DFT results

MnZnMg6O8 [P4/mmm]
functional: r²SCAN+U
magnetic moment: 0.0 μB per atom

Zr2PbCaO6 [Pmc2_1]
functional: r²SCANh
magnetic moment: 0.0 μB per atom

cubic Laves phase Rh2Y
functional: r²SCAN
magnetic moment: 0.0 μB per atom

PTO [R-3]
functional: HSE06+D3
magnetic moment: 0.0 μB per atom